Calculated properties

## Sc2Co3Si4 (Cmce)
DFT (r2SCAN) results
EFG Vzz (Sc): -2.53 ×10²¹ V/m²
(Vxx − Vyy)/Vzz at the Sc site: 0.97
size of the Sc NMR quadrupolar coupling CQ: 13.4 MHz
highest-frequency Sc NQR line: 2.59 MHz

## Cu₂Ca₂BaGe₂ (R3̄m)
DFT (r2SCAN) results
color coordinate L*: 74
a*: 0.00
colour coordinate b*: -3
chroma C*: 3

## AgTeF₅ (C2/c)
hybrid DFT (HSE06) results
theoretical Eg^dir: 2.41 eV
theoretical Eg (with SOC): 2.31 eV
theoretical minimum direct band gap with spin-orbit coupling: 2.31 eV

## SnPbTl₂ (P4mm)
r2SCAN+rVV10 results
atomic volume: 29.2 Å3/atom

## Ga₂PtNi₃Y₂ (P3m1)
DFT (r2SCAN) results
DOS at the Fermi level (SOC included): 0.51 per eV per atom

## CdSO₄ (Cmcm)
hybrid DFT (HSE06) results
theoretical Eg^dir: 5.42 eV
theoretical Eg (with SOC): 5.03 eV

## IrKS₂ (R3̄m)
r2SCAN shifted to the HSE06 gap results
theoretical onset–gap separation (E_onset − E_gap): 0.19 eV
energy at which direct absorption first reaches 10 per micrometre: 2.99 eV
α_direct at λ = 589 nm: 0.00 per μm
photovoltaic efficiency limit of a 0.5 μm film from direct optical transitions: 10.9 %

## MnPa6Br15 (Im-3m)
hybrid DFT (HSE06) results
theoretical band-gap energy: 0.26 eV